clean Mo(110), C atom (bonded to H, 2 C and Co; one of 5 alike) of intact adsorbed CoCp2, coverage 0.89 per nm² / r²SCAN+rVV10 (remark: partly dissociated, with a bond stretched by over 18%) / carbon–hydrogen bond length: 1.08 Å / shortest C–C bond length: 1.42 Å / longest C-C bond distance: 1.47 Å / carbon–cobalt bond length: 2.14 Å / z − z(top heavy atom of the adsorbate-free surface): 2.8 Å
a-SiO<sub>2</sub> with OH coverage of 4.1 nm⁻², C atom (in a molecule with no bond to the surface; bonded to 2 H, O and C; C-O 1.44 Å, C-C 1.51 Å) of intact adsorbed (3-aminopropyl)triethoxysilane, coverage 0.69 per nm² / r²SCAN+rVV10 (remark: one small patch, and a learned potential made the glass; the surface is metastable, as it has a lower form) / carbon–hydrogen bond length: 1.09 Å / z − z(top heavy atom of the adsorbate-free surface): -0.6 Å
clean Ru(0001), C atom (bonded to H, 2 C and Ru, and to 3 Ru of the surface) of intact adsorbed Ru(EtCp)2, coverage 0.99 per nm² / r²SCAN+rVV10 (remark: at best metastable, as a reacted form is lower) / carbon–hydrogen bond length: 1.14 Å / d_C-C: 1.48 Å / carbon–ruthenium bond length: 2.23 Å / smallest r(C–Ru) to a substrate atom: 2.37 Å / d<sub>max</sub>(C–Ru) to the surface: 2.56 Å / z − z(top heavy atom of the adsorbate-free surface): 1.9 Å
OH-terminated m-HfO<sub>2</sub>(-111) (terminal OH: 2.3 nm⁻², bridging OH: 2.3 nm⁻²), C atom (in C13H17HfO; bonded to 3 H and O) of the adsorbed product of the step O-H* + Hf(MeCp)2Me(OMe) → O-Hf(MeCp)2(OMe)* + CH4, coverage 0.76 per nm² / r²SCAN+rVV10 (remark: the product may have lower forms) / carbon–hydrogen bond length: 1.09 Å / carbon–oxygen bond length: 1.44 Å / z − z(top heavy atom of the adsorbate-free surface): 1.3 Å
amorphous Si3N4 with 4.3 NH2 and 4.3 NH per nm², C atom (in C6H10; bonded to 3 H and C; one of 2 alike) of reacted 3-hexyne (inserted into a surface Si-N bond), coverage 0.86 per nm² / r²SCAN+rVV10 (remark: one small patch, and a learned potential made the glass; the surface is metastable, as it has a lower form; other products may be lower) / carbon–hydrogen bond length: 1.09 Å / d_C-C: 1.53 Å / z − z(top heavy atom of the adsorbate-free surface): 0.8 Å
bare α-Al2O3(0001), C atom (in C3H9OSi; bonded to 3 H and Si; one of 2 alike) of reacted SiMe3(OMe) (split into C3H9OSi (on Al and O) and CH3 (on Al)), coverage 0.73 per nm² / r²SCAN+rVV10 (remark: other products may be lower) / carbon–hydrogen bond length: 1.09 Å / carbon–silicon bond length: 1.85 Å / z − z(top heavy atom of the adsorbate-free surface): 2.8 Å
clean Ir(111), C atom (in C14H17Ru; bonded to H and C, and to 2 Ir of the surface) of reacted Ru(EtCp)2 (split into C14H17Ru (on Ir) and H (on Ir)), coverage 0.98 per nm² / r²SCAN+rVV10 (remark: other products may be lower) / carbon–hydrogen bond length: 1.09 Å / d_C-C: 1.47 Å / smallest r(C–Ir) to a substrate atom: 2.06 Å / d<sub>max</sub>(C–Ir) to the surface: 2.09 Å / z − z(top heavy atom of the adsorbate-free surface): 1.7 Å